DFT results

BaTe (P63/mmc) (at 1.5 GPa) was studied in DFT-PBEsol (remark: without LO-TO splitting), where its highest Γ-point phonon frequency equals 126 1/cm.
Ge1 Li2 Pb1 Se4 (I-42m) was studied in DFT-PBEsol, where its θD from elastic constants equals 209.0 K.
Co1 Ni2 Y3 (P4/mmm) was studied in DFT-PBEsol, where its lowest optical-branch frequency at the BZ center (negative for an imaginary mode) equals 68.64 1/cm.
L10 TiIr was studied in DFT (LDA), where its density of electronic states g(E) within roughly 0.2 eV on either side of the Fermi level equals 1.027 states/eV per atom, its average electron speed at the Fermi level equals 4.148 10⁵ m/s, its polarization-averaged intraband plasma energy equals 6.267 eV, its ωp (basal plane) equals 5.836 eV, its ωp ∥ c equals 7.050 eV and its (ρλ)_avg over directions equals 6.240 10⁻¹⁶ Ω m².
Within hybrid DFT (HSE06), Au1 Na1 S2 (C2/m) is found to have a calculated E_gap of 0.76 eV.
Al1 C2 Nb2 (Immm) (lattice parameters set to ZrNb2C2 values) was studied in DFT-PBEsol, where its density of electronic states g(E) within roughly 0.2 eV on either side of the Fermi level equals 0.486 states/eV per atom.
Mg1 O6 Pb2 Ru1 (C2/m) was studied in DFT (r2SCAN) (remark: doubtful), where its enthalpy of formation equals -1.52 eV/atom.
Au1 Pd1 Zn1 (I4mm) (under biaxial strain of +2.25% in the (001) plane, other dimensions fixed) was studied in DFT (r2SCAN), where its density of electronic states g(E) within roughly 0.2 eV on either side of the Fermi level equals 0.308 states/eV per atom, its average electron speed at the Fermi level equals 8.646 10⁵ m/s, its strain energy per atom equals 13.60 meV/atom and its half-trace of the in-plane stress tensor (compression negative) equals 5.835 GPa.
Within PET-MAD-S 1.6 (machine-learned potential), Br4 K2 Sn1 (C2/m) is found to have a G_VRH of 7.27 GPa, a Hill-averaged Young's modulus of 18.60 GPa, a ν_VRH of 0.280, an aggregate compressional wave velocity VP of 2.613 km s⁻¹, an aggregate shear-wave velocity VS of 1.445 km s⁻¹ and a θD from elastic constants of 146.2 K.
Within r2SCAN+rVV10, Fe3 Mn1 Ta2 (R-3m) is found to have a mean atomic volume of 13.3 Å3/atom.
Cu5 Si1 (P-62m) was studied in DFT (r2SCAN) (remark: without LO-TO splitting), where its highest Γ-point phonon frequency equals 299 1/cm.
CdZn3Te4 (P-4m2) (+1.6% biaxial strain in the (001) plane) was studied in SevenNet-0 (machine-learned potential), where its mean atomic volume equals 31.4 Å3/atom.
Ag3 Bi1 Te4 (C2/m) was studied in HISS, where its density of electronic states g(E) within roughly 0.2 eV on either side of the Fermi level equals 0.268 states/eV per atom.
rocksaline MgMoN2 (under uniaxial strain of +1% in the [0001] direction) was studied in TPSS, where its calculated direct band gap equals 1.707 eV.
Within hybrid DFT (HSE06), As1 Bi1 Cs4 P2 Sr4 (I4mm) is found to have a calculated E_gap of 1.61 eV.
anti-CdI2-type Ti2O (P-3m1) was studied in HISS, where its density of electronic states g(E) within roughly 0.2 eV on either side of the Fermi level equals 0.227 states/eV per atom and its average electron speed at the Fermi level equals 5.570 10⁵ m/s.
Within PET-OMat-S (machine-learned potential), Mg1 Sb2 Sr2 (Cmc21) is found to have a G_VRH of 18.97 GPa, a Hill-averaged Young's modulus of 47.29 GPa, a ν_VRH of 0.247, an aggregate compressional wave velocity VP of 3.647 km s⁻¹, an aggregate shear-wave velocity VS of 2.115 km s⁻¹ and a θD from elastic constants of 214.2 K.
Within DFT-PBEsol, O6 Ta2 Zn1 (C2/m) is found to have a bulk modulus K of 124 GPa.
Pb3 Se1 Sn1 Te3 (P4/mmm) (+3% (001) biaxial strain) was studied in DFT (r2SCAN), where its mean atomic volume equals 34.9 Å3/atom.
Mg1 Na1 Rb1 Se2 (I-4m2) was studied in PET-OMat-S (machine-learned potential), where its G_VRH equals 6.92 GPa, its Hill-averaged Young's modulus equals 18.47 GPa, its elastic stiffness constant C11 equals 48.25 GPa, its elastic stiffness constant C12 equals 8.16 GPa, its elastic stiffness constant C13 equals 6.49 GPa and its elastic stiffness constant C33 equals 31.67 GPa.
Within MS-PBEl, Ba2 C2 Te1 (C2/m) is found to have an enthalpy of formation of -0.81 eV/atom.
Al3AsSb2 (I-4m2) was studied in DFT-PBEsol, where its effective mass of electrons equals 0.13 m0.
Within DFT-PBEsol, Al1 N4 Sc2 Y1 (R-3m) (at p = 9 GPa) is found to have a calculated E_gap of 0.00 eV.
Within WC, Au1 Cu1 Rb2 Se2 (C2/m) (under uniaxial strain of +1% in the [100] direction) is found to have a calculated E_gap of 1.33 eV.
Ag4 Pd4 Pt1 (I4/mmm) was studied in MACE-MPA-0 (machine-learned potential), where its mean atomic volume equals 16.5 Å3/atom.
H4 Sn1 (I-43m) was studied in HSE06+D3, where its calculated E_gap equals 6.99 eV.
Within HSE06+D3(BJ), Ge1 Sb1 Se3 (R-3) (ε = +1% along [1-100], all other strain components zero) is found to have a calculated E_gap of 0.37 eV.
C1 Ge3 Sn2 V2 (Pmm2) (lattice parameters set to Sn2Si2CGe3 values) was studied in DFT-PBEsol, where its lowest optical-branch frequency at the BZ center (negative for an imaginary mode) equals -55.17 1/cm.
Al6 B1 In1 N8 (P3m1) was studied in DFT-PBEsol, where its calculated E_gap equals 1.16 eV.
Ca3 Pb1 S8 Sr3 (R-3m) was studied in DFT-PBEsol (remark: doubtful: the gap is so narrow that the bands may be inverted), where its orientationally averaged effective hole mass (harmonic average) equals 0.434 m0.
Within SevenNet-l3i5 (machine-learned potential), Ge1 In3 Sb3 Sn2 (R3) is found to have a G_VRH of 10.90 GPa, a Hill-averaged Young's modulus of 29.16 GPa, a maximum phonon frequency at Γ (simulation cell) of 122.3 1/cm, a mixing enthalpy with respect to P3m1 InSnSb and P3m1 InGeSb of 5.649 meV/atom, a ν_VRH of 0.337 and an aggregate compressional wave velocity VP of 2.647 km s⁻¹.
TiNb2Ga (P42/mmc) was studied in DFT-PBEsol, where its enthalpy of formation equals -0.26 eV/atom.